Calculations on a defect pair of Ta replacing Hf and Ca replacing Hf (Ta_{Hf}–Ca_{Hf}) in monoclinic HfO2 [P2_1/c] (charge -2, spin 1/2, about C1 symmetry, nucleus: Ca with 7 O at 2.21 to 2.42 Å, part of the defect, 3.28 Å from the atom with the most spin) with HSE06 hybrid DFT (remark: the isotropic part lacks core polarization) yield a smallest-magnitude principal value of the ⁴³Ca hyperfine tensor of -0.22 MHz, an intermediate-magnitude principal value of the ⁴³Ca hyperfine tensor of -0.25 MHz and a largest-magnitude principal value of the ⁴³Ca hyperfine tensor of -0.64 MHz. Calculations on a defect pair of In replacing Ga and Ca replacing Ga (In_{Ga}–Ca_{Ga}) in β-Ga2O3 (charge +1, spin 1, on the Ga site with 6 O at a mean 2.00 Å and the Ga site with 6 O at a mean 2.00 Å, about C1 symmetry, nucleus: Ca with 6 O at 2.13 to 2.32 Å, part of the defect, 2.32 Å from the atom with the most spin) with HSE06 hybrid DFT (remark: the isotropic part lacks core polarization) yield a smallest-magnitude principal value of the ⁴³Ca hyperfine tensor of 1.73 MHz, an intermediate-magnitude principal value of the ⁴³Ca hyperfine tensor of 2.36 MHz and a largest-magnitude principal value of the ⁴³Ca hyperfine tensor of 2.79 MHz.